Computed values

formula & symmetry & system & functional & remark & conduction-band effective mass [m0] & experiment \\
\hline
monoclinic AgBi2S3Br & P21/m & -2.4% uniaxial strain along [100] & MS2 & - & 0.34 & - \\
In4TeSeS2 & - & free-standing 2D crystal, +2% uniaxial strain in its plane, at right angles to a shortest lattice vector, other dimensions held & PBEsol & - & 0.20 & - \\
rhombohedral Cs2SBr3I3 & R3m & - & PBEsol & doubtful & 0.29 & - \\
orthorhombic ordered Sn0.25Si0.75O2 & Pmm2 & - & PBE & - & 0.33 & - \\
Si3GeO8 & C2 & - & AM05 & - & 0.67 & - \\
rhombohedral Mg4Zn3O7 & R-3m & +1.5% uniaxial strain along [0001] & PBEsol & - & 0.29 & - \\
PbGeSSe & Pmn21 & +1.5% shear strain between [001] and [100] & RPBE & - & 0.17 & - \\
rhombohedral CdZn2Al2O6 & R3m & - & PBE & - & 0.30 & - \\
trigonal WMoSTe3 & P3m1 & +2% uniaxial strain along [11-20] & mBJ & - & 0.62 & - \\
CsCl-type thallium monobromide & - & - & PBEsol & - & 0.18 & electron mass 0.52 m_e (polaron mass, cyclotron resonance) \\
tetragonal Ag5FCl4 & I4/mmm & - & rev-vdW-DF2 & - & 0.29 & - \\
tetragonal strontium lanthanum gallate (SrLaGaO4) & I4mm & +0.75% biaxial strain in the (110) plane & vdW-DF-cx & - & 0.76 & - \\
monoclinic Cu2InGaO4 & C2/m & +2% uniaxial strain along [001], other dimensions held & PBEsol & - & 0.45 & - \\
rhombohedral CaIn2ZrO6 & R32 & - & r2SCAN & - & 0.48 & - \\
tetragonal PbAl2TiO6 & P4/mmm & at 2.5 GPa & PBE & doubtful & 1.17 & - \\
monoclinic ordered SnS1.5Se0.5 & Cm & at 3 GPa & r2SCAN+rVV10 & doubtful & 0.31 & - \\
δ-H3AlO3 & - & +2% biaxial strain in the (001) plane, other dimensions held & PBE & - & 0.41 & - \\
monoclinic ordered In0.5Al1.5O3 & Cm & - & PBE & - & 0.33 & - \\
Mo2S3Se & P3m1 & -3% uniaxial strain along [0001] & PBE+D3(BJ) & - & 0.56 & - \\
trigonal MgZnSSe & P3m1 & -1.5% biaxial strain in the (0001) plane & PBE & - & 0.18 & - \\
orthorhombic Sc3GaAl2N6 & Amm2 & +2.4% biaxial strain in the (100) plane & r2SCAN & - & 0.34 & - \\
3R-gallium monoselenide & - & +2.4% biaxial strain in the (0001) plane, other dimensions held & LDA & doubtful: the gap is so narrow that the bands may be inverted & 0.07 & unstrained GaSe (phase not stated): electron mass 0.17 m_e (in the basal plane, direct-gap conduction band minimum) \\
Sn2GeSiO8 & I-4 & - & revTPSS & - & 0.21 & - \\
zinc-blende AlAs & F-43m & +1% biaxial strain in the (001) plane, other dimensions held & WC & doubtful: the result may have an error that comes from the set-up or the analysis & 0.33 & unstrained AlAs (F-43m): electron mass 0.71 m_e (density-of-states, X minimum) \\
LaBiAl2O6 & P42/mcm & -3% biaxial strain in the (001) plane & r2SCAN & - & 0.43 & - \\
monoclinic WMoSe2Te2 & Cm & +2.4% uniaxial strain along [010], other dimensions held & LDA & - & 0.57 & - \\
thenardite-type disilver sulfate & - & - & PBE & - & 0.48 & - \\
monoclinic BaSrHfZrO6 & P2/m & at 8 GPa & LDA & - & 0.48 & - \\
trigonal YScInN3 & P3m1 & - & r2SCAN & - & 0.49 & - \\
tetragonal MgHfAs2 & I-42d & - & GLLB-SC & - & 0.80 & - \\
39R-SiC & R3m & +4.5% biaxial strain in the (0001) plane & mBJ & - & 0.47 & unstrained SiC (phase not stated): electron mass 0.6 m_e \\
orthorhombic HgZn3S2Se2 & Pmm2 & - & PBEsol & - & 0.08 & - \\